trigonal Sn$_{2}$PtS$_{6}$ (P$\bar{3}$m1, No. 164)
functional: r²SCAN
remark: doubtful: it includes the strain energy of another functional's geometry
formation energy: -0.5 eV per atom

rhombohedral NaInTe$_{2}$ (R$\bar{3}$m, No. 166)
functional: vdW-DF2
formation energy: -0.6 eV per atom